gaseous VO(NH2)2, name: diamidooxovanadium / binary-encounter-Bethe (BEB) theory on Hartree-Fock orbitals with an ωB97M-V threshold (remark: not checked against measurements; its ionization threshold is unsure; Hartree-Fock's electronic state may differ from DFT's) / total electron-impact ionization cross section at 70 eV: 9.48 Å² / total electron-impact ionization cross section at 100 eV: 9.54 Å² / total electron-impact ionization cross section at 200 eV: 8.02 Å² / total electron-impact ionization cross section at 500 eV: 4.95 Å² / total electron-impact ionization cross section at 1000 eV: 3.06 Å²
gaseous Te(SH)2, name: bis(sulfanyl)tellurium / binary-encounter-Bethe (BEB) theory on Hartree-Fock orbitals with an ωB97M-V threshold (remark: not checked against measurements) / total electron-impact ionization cross section at 70 eV: 12.9 Å² / total electron-impact ionization cross section at 100 eV: 11.9 Å² / total electron-impact ionization cross section at 200 eV: 8.72 Å² / total electron-impact ionization cross section at 500 eV: 4.80 Å² / total electron-impact ionization cross section at 1000 eV: 2.83 Å²
gaseous Hf(NHMe)(OMe)3, name: trimethoxo(methylamido)hafnium / binary-encounter-Bethe (BEB) theory on Hartree-Fock orbitals with an ωB97M-V threshold (remark: not checked against measurements; Hartree-Fock's electronic state may differ from DFT's) / total electron-impact ionization cross section at 70 eV: 21.7 Å² / total electron-impact ionization cross section at 100 eV: 21.7 Å² / total electron-impact ionization cross section at 200 eV: 17.9 Å² / total electron-impact ionization cross section at 500 eV: 10.8 Å² / total electron-impact ionization cross section at 1000 eV: 6.60 Å²
gaseous SeCl(OiPr), name: chloro(isopropoxo)selenium / binary-encounter-Bethe (BEB) theory on Hartree-Fock orbitals with an ωB97M-V threshold (remark: not checked against measurements) / total electron-impact ionization cross section at 70 eV: 15.8 Å² / total electron-impact ionization cross section at 100 eV: 15.5 Å² / total electron-impact ionization cross section at 200 eV: 12.2 Å² / total electron-impact ionization cross section at 500 eV: 7.16 Å² / total electron-impact ionization cross section at 1000 eV: 4.33 Å²
gaseous NClBr2, name: dibromochloroamine / binary-encounter-Bethe (BEB) theory on Hartree-Fock orbitals with an ωB97M-V threshold (remark: not checked against measurements) / total electron-impact ionization cross section at 70 eV: 12.3 Å² / total electron-impact ionization cross section at 100 eV: 11.8 Å² / total electron-impact ionization cross section at 200 eV: 9.08 Å² / total electron-impact ionization cross section at 500 eV: 5.20 Å² / total electron-impact ionization cross section at 1000 eV: 3.12 Å²
gaseous WCl2Br3, name: tribromodichlorotungsten / binary-encounter-Bethe (BEB) theory on Hartree-Fock orbitals with an ωB97M-V threshold (remark: not checked against measurements; its ionization threshold is unsure; Hartree-Fock's electronic state may differ from DFT's) / total electron-impact ionization cross section at 70 eV: 21.4 Å² / total electron-impact ionization cross section at 100 eV: 20.4 Å² / total electron-impact ionization cross section at 200 eV: 15.6 Å² / total electron-impact ionization cross section at 500 eV: 8.92 Å² / total electron-impact ionization cross section at 1000 eV: 5.34 Å²
gaseous Co(OMe)2, name: dimethoxocobalt / binary-encounter-Bethe (BEB) theory on Hartree-Fock orbitals with an ωB97M-V threshold (remark: not checked against measurements; Hartree-Fock's electronic state may differ from DFT's) / total electron-impact ionization cross section at 70 eV: 11.3 Å² / total electron-impact ionization cross section at 100 eV: 11.5 Å² / total electron-impact ionization cross section at 200 eV: 9.89 Å² / total electron-impact ionization cross section at 500 eV: 6.26 Å² / total electron-impact ionization cross section at 1000 eV: 3.93 Å²
gaseous BBrI, name: bromoiodoboron / binary-encounter-Bethe (BEB) theory on Hartree-Fock orbitals with an ωB97M-V threshold (remark: not checked against measurements) / total electron-impact ionization cross section at 70 eV: 10.8 Å² / total electron-impact ionization cross section at 100 eV: 9.96 Å² / total electron-impact ionization cross section at 200 eV: 7.32 Å² / total electron-impact ionization cross section at 500 eV: 4.05 Å² / total electron-impact ionization cross section at 1000 eV: 2.39 Å²
gaseous CuCl(PH3), name: chloro(phosphine)copper / binary-encounter-Bethe (BEB) theory on Hartree-Fock orbitals with an ωB97M-V threshold (remark: not checked against measurements; Hartree-Fock's electronic state may differ from DFT's) / total electron-impact ionization cross section at 70 eV: 10.4 Å² / total electron-impact ionization cross section at 100 eV: 10.3 Å² / total electron-impact ionization cross section at 200 eV: 8.65 Å² / total electron-impact ionization cross section at 500 eV: 5.47 Å² / total electron-impact ionization cross section at 1000 eV: 3.45 Å²
gaseous PdH2, name: palladium dihydride / binary-encounter-Bethe (BEB) theory on Hartree-Fock orbitals with an ωB97M-V threshold (remark: not checked against measurements; Hartree-Fock's electronic state may differ from DFT's; a species has a lower, rearranged form) / total electron-impact ionization cross section at 70 eV: 5.90 Å² / total electron-impact ionization cross section at 100 eV: 5.83 Å² / total electron-impact ionization cross section at 200 eV: 4.83 Å² / total electron-impact ionization cross section at 500 eV: 2.98 Å² / total electron-impact ionization cross section at 1000 eV: 1.84 Å²
gaseous Zn(CH2tBu)Cl, name: chloro(neopentyl)zinc / binary-encounter-Bethe (BEB) theory on Hartree-Fock orbitals with an ωB97M-V threshold (remark: not checked against measurements) / total electron-impact ionization cross section at 70 eV: 18.6 Å² / total electron-impact ionization cross section at 100 eV: 18.3 Å² / total electron-impact ionization cross section at 200 eV: 14.7 Å² / total electron-impact ionization cross section at 500 eV: 8.87 Å² / total electron-impact ionization cross section at 1000 eV: 5.48 Å²
gaseous RuHCl3, name: trichlorohydridoruthenium / binary-encounter-Bethe (BEB) theory on Hartree-Fock orbitals with an ωB97M-V threshold (remark: not checked against measurements; Hartree-Fock's electronic state may differ from DFT's; a ground state's spin is unsure) / total electron-impact ionization cross section at 70 eV: 14.0 Å² / total electron-impact ionization cross section at 100 eV: 13.7 Å² / total electron-impact ionization cross section at 200 eV: 10.9 Å² / total electron-impact ionization cross section at 500 eV: 6.39 Å² / total electron-impact ionization cross section at 1000 eV: 3.87 Å²
gaseous WCl2(NH2), name: amidodichlorotungsten / binary-encounter-Bethe (BEB) theory on Hartree-Fock orbitals with an ωB97M-V threshold (remark: not checked against measurements; Hartree-Fock's electronic state may differ from DFT's) / total electron-impact ionization cross section at 70 eV: 13.5 Å² / total electron-impact ionization cross section at 100 eV: 13.0 Å² / total electron-impact ionization cross section at 200 eV: 10.3 Å² / total electron-impact ionization cross section at 500 eV: 5.99 Å² / total electron-impact ionization cross section at 1000 eV: 3.63 Å²
gaseous SnMe(OH), name: hydroxo(methyl)tin / binary-encounter-Bethe (BEB) theory on Hartree-Fock orbitals with an ωB97M-V threshold (remark: not checked against measurements) / total electron-impact ionization cross section at 70 eV: 8.91 Å² / total electron-impact ionization cross section at 100 eV: 8.52 Å² / total electron-impact ionization cross section at 200 eV: 6.62 Å² / total electron-impact ionization cross section at 500 eV: 3.83 Å² / total electron-impact ionization cross section at 1000 eV: 2.31 Å²
gaseous Al(acac)3, name: tris(acetylacetonato)aluminium / binary-encounter-Bethe (BEB) theory on Hartree-Fock orbitals with an ωB97M-V threshold (remark: not checked against measurements) / total electron-impact ionization cross section at 70 eV: 44.1 Å² / total electron-impact ionization cross section at 100 eV: 43.9 Å² / total electron-impact ionization cross section at 200 eV: 35.9 Å² / total electron-impact ionization cross section at 500 eV: 21.6 Å² / total electron-impact ionization cross section at 1000 eV: 13.2 Å²
gaseous Zr(tBu)Cl3, name: (tert-butyl)trichlorozirconium / binary-encounter-Bethe (BEB) theory on Hartree-Fock orbitals with an ωB97M-V threshold (remark: not checked against measurements; Hartree-Fock's electronic state may differ from DFT's) / total electron-impact ionization cross section at 70 eV: 22.9 Å² / total electron-impact ionization cross section at 100 eV: 22.3 Å² / total electron-impact ionization cross section at 200 eV: 17.6 Å² / total electron-impact ionization cross section at 500 eV: 10.2 Å² / total electron-impact ionization cross section at 1000 eV: 6.18 Å²
gaseous FeF2(CO)4, name: tetracarbonyldifluoroiron / binary-encounter-Bethe (BEB) theory on Hartree-Fock orbitals with an ωB97M-V threshold (remark: not checked against measurements; Hartree-Fock's electronic state may differ from DFT's; a ground state's spin is unsure) / total electron-impact ionization cross section at 70 eV: 13.5 Å² / total electron-impact ionization cross section at 100 eV: 14.5 Å² / total electron-impact ionization cross section at 200 eV: 13.3 Å² / total electron-impact ionization cross section at 500 eV: 8.83 Å² / total electron-impact ionization cross section at 1000 eV: 5.64 Å²
gaseous SnHI3, name: hydridotriiodotin / binary-encounter-Bethe (BEB) theory on Hartree-Fock orbitals with an ωB97M-V threshold (remark: not checked against measurements) / total electron-impact ionization cross section at 70 eV: 18.8 Å² / total electron-impact ionization cross section at 100 eV: 17.1 Å² / total electron-impact ionization cross section at 200 eV: 12.3 Å² / total electron-impact ionization cross section at 500 eV: 6.67 Å² / total electron-impact ionization cross section at 1000 eV: 3.91 Å²
gaseous Ti(SH)3, name: tris(sulfanyl)titanium / binary-encounter-Bethe (BEB) theory on Hartree-Fock orbitals with an ωB97M-V threshold (remark: not checked against measurements; its ionization threshold is unsure; Hartree-Fock's electronic state may differ from DFT's) / total electron-impact ionization cross section at 70 eV: 15.4 Å² / total electron-impact ionization cross section at 100 eV: 14.5 Å² / total electron-impact ionization cross section at 200 eV: 11.0 Å² / total electron-impact ionization cross section at 500 eV: 6.24 Å² / total electron-impact ionization cross section at 1000 eV: 3.73 Å²
gaseous ZrH(NHMe)3, name: hydridotris(methylamido)zirconium / binary-encounter-Bethe (BEB) theory on Hartree-Fock orbitals with an ωB97M-V threshold (remark: not checked against measurements; Hartree-Fock's electronic state may differ from DFT's) / total electron-impact ionization cross section at 70 eV: 20.3 Å² / total electron-impact ionization cross section at 100 eV: 19.8 Å² / total electron-impact ionization cross section at 200 eV: 15.8 Å² / total electron-impact ionization cross section at 500 eV: 9.31 Å² / total electron-impact ionization cross section at 1000 eV: 5.65 Å²
gaseous PtI3, name: platinum triiodide / binary-encounter-Bethe (BEB) theory on Hartree-Fock orbitals with an ωB97M-V threshold (remark: not checked against measurements; Hartree-Fock's electronic state may differ from DFT's) / total electron-impact ionization cross section at 70 eV: 19.5 Å² / total electron-impact ionization cross section at 100 eV: 18.2 Å² / total electron-impact ionization cross section at 200 eV: 13.7 Å² / total electron-impact ionization cross section at 500 eV: 7.78 Å² / total electron-impact ionization cross section at 1000 eV: 4.65 Å²
gaseous ZnMe(NSi2H6), name: (disilylamido)(methyl)zinc / binary-encounter-Bethe (BEB) theory on Hartree-Fock orbitals with an ωB97M-V threshold (remark: not checked against measurements) / total electron-impact ionization cross section at 70 eV: 15.4 Å² / total electron-impact ionization cross section at 100 eV: 14.9 Å² / total electron-impact ionization cross section at 200 eV: 11.9 Å² / total electron-impact ionization cross section at 500 eV: 7.12 Å² / total electron-impact ionization cross section at 1000 eV: 4.40 Å²
gaseous PhCOOH, name: benzoic acid / binary-encounter-Bethe (BEB) theory on Hartree-Fock orbitals with an ωB97M-V threshold (remark: not checked against measurements) / total electron-impact ionization cross section at 70 eV: 15.9 Å² / total electron-impact ionization cross section at 100 eV: 15.9 Å² / total electron-impact ionization cross section at 200 eV: 13.0 Å² / total electron-impact ionization cross section at 500 eV: 7.87 Å² / total electron-impact ionization cross section at 1000 eV: 4.83 Å²
gaseous Mg(vinyl)2, name: divinylmagnesium / binary-encounter-Bethe (BEB) theory on Hartree-Fock orbitals with an ωB97M-V threshold (remark: not checked against measurements) / total electron-impact ionization cross section at 70 eV: 13.5 Å² / total electron-impact ionization cross section at 100 eV: 12.7 Å² / total electron-impact ionization cross section at 200 eV: 9.67 Å² / total electron-impact ionization cross section at 500 eV: 5.50 Å² / total electron-impact ionization cross section at 1000 eV: 3.29 Å²
gaseous BMe2(NEt2), name: (diethylamino)dimethylborane / binary-encounter-Bethe (BEB) theory on Hartree-Fock orbitals with an ωB97M-V threshold (remark: not checked against measurements) / total electron-impact ionization cross section at 70 eV: 20.4 Å² / total electron-impact ionization cross section at 100 eV: 19.9 Å² / total electron-impact ionization cross section at 200 eV: 15.8 Å² / total electron-impact ionization cross section at 500 eV: 9.24 Å² / total electron-impact ionization cross section at 1000 eV: 5.59 Å²
gaseous PbS2, name: lead disulfide / binary-encounter-Bethe (BEB) theory on Hartree-Fock orbitals with an ωB97M-V threshold (remark: not checked against measurements; too low, as an outer core shell is left out) / total electron-impact ionization cross section at 70 eV: 11.4 Å² / total electron-impact ionization cross section at 100 eV: 10.4 Å² / total electron-impact ionization cross section at 200 eV: 7.55 Å² / total electron-impact ionization cross section at 500 eV: 4.13 Å² / total electron-impact ionization cross section at 1000 eV: 2.43 Å²
gaseous SiCl2(OH2), name: aquadichlorosilicon / binary-encounter-Bethe (BEB) theory on Hartree-Fock orbitals with an ωB97M-V threshold (remark: not checked against measurements) / total electron-impact ionization cross section at 70 eV: 11.6 Å² / total electron-impact ionization cross section at 100 eV: 11.2 Å² / total electron-impact ionization cross section at 200 eV: 8.65 Å² / total electron-impact ionization cross section at 500 eV: 4.99 Å² / total electron-impact ionization cross section at 1000 eV: 3.00 Å²
gaseous MgCp(NCO), name: (cyclopentadienyl)(isocyanato)magnesium / binary-encounter-Bethe (BEB) theory on Hartree-Fock orbitals with an ωB97M-V threshold (remark: not checked against measurements) / total electron-impact ionization cross section at 70 eV: 16.5 Å² / total electron-impact ionization cross section at 100 eV: 16.2 Å² / total electron-impact ionization cross section at 200 eV: 13.0 Å² / total electron-impact ionization cross section at 500 eV: 7.75 Å² / total electron-impact ionization cross section at 1000 eV: 4.72 Å²
gaseous AlH2(NEtMe), name: (ethylmethylamido)dihydridoaluminium / binary-encounter-Bethe (BEB) theory on Hartree-Fock orbitals with an ωB97M-V threshold (remark: not checked against measurements) / total electron-impact ionization cross section at 70 eV: 14.1 Å² / total electron-impact ionization cross section at 100 eV: 13.6 Å² / total electron-impact ionization cross section at 200 eV: 10.6 Å² / total electron-impact ionization cross section at 500 eV: 6.12 Å² / total electron-impact ionization cross section at 1000 eV: 3.69 Å²
gaseous InCl(NEtMe), name: chloro(ethylmethylamido)indium / binary-encounter-Bethe (BEB) theory on Hartree-Fock orbitals with an ωB97M-V threshold (remark: not checked against measurements) / total electron-impact ionization cross section at 70 eV: 17.4 Å² / total electron-impact ionization cross section at 100 eV: 16.9 Å² / total electron-impact ionization cross section at 200 eV: 13.5 Å² / total electron-impact ionization cross section at 500 eV: 8.05 Å² / total electron-impact ionization cross section at 1000 eV: 4.92 Å²
gaseous AlMe2(SiCl3), name: dimethyl(trichlorosilyl)aluminium / binary-encounter-Bethe (BEB) theory on Hartree-Fock orbitals with an ωB97M-V threshold (remark: not checked against measurements) / total electron-impact ionization cross section at 70 eV: 20.6 Å² / total electron-impact ionization cross section at 100 eV: 19.7 Å² / total electron-impact ionization cross section at 200 eV: 15.1 Å² / total electron-impact ionization cross section at 500 eV: 8.59 Å² / total electron-impact ionization cross section at 1000 eV: 5.14 Å²
gaseous AsH2I, name: iodoarsine / binary-encounter-Bethe (BEB) theory on Hartree-Fock orbitals with an ωB97M-V threshold (remark: not checked against measurements) / total electron-impact ionization cross section at 70 eV: 10.0 Å² / total electron-impact ionization cross section at 100 eV: 9.10 Å² / total electron-impact ionization cross section at 200 eV: 6.56 Å² / total electron-impact ionization cross section at 500 eV: 3.57 Å² / total electron-impact ionization cross section at 1000 eV: 2.10 Å²